DFT results

Compound  Space group  Case  Theory  Remark  Isotropic Poisson ratio (VRH)  Polycrystalline longitudinal sound velocity [km/s]  vt (polycrystal) [km/s]  Elastic Debye temperature θD [K]  experiment
S  P3_221  -  PBEsol  doubtful  0.277  3.569  1.981  225.7  S (Fddd): Debye temperature 165 K (for 0 to 10 K); S (amorphous, glassy): Poisson's ratio 0.379 (273 K)
CdKCl3  Pm-3m  -  r2SCAN+rVV10  -  0.323  4.361  2.231  246.5  -
L12 InPt3  -  -  r2SCAN  -  0.354  4.201  1.996  264.1  Debye temperature 272 K (Cu3Au type, calorimetric, extrapolated to 0 K)
RbAlO2  Fd-3m  on the lattice of CsAlO2  LDA  -  0.307  6.243  3.294  433.5  -